{"compound": "intermetallic SrMg6Al2", "space_group": "P4/mmm, no. 123", "system": "-0.75% biaxial strain in the (001) plane", "method": "rSCAN", "energy relative to the unstrained cell [meV/atom]": 0.535, "mean in-plane stress, positive in tension [GPa]": -0.461}